Simulation summary

4H-SiC, complex formed by an arsenic-on-silicon substitution and a magnesium-on-silicon substitution, polytype 4H, defect charge -1, local symmetry C1
functional: PBEsol at r2SCAN's lattice
remark: the structure may be metastable in r2SCAN
average distance between the defect Mg atom and 4 neighboring C atoms: 2.079 Å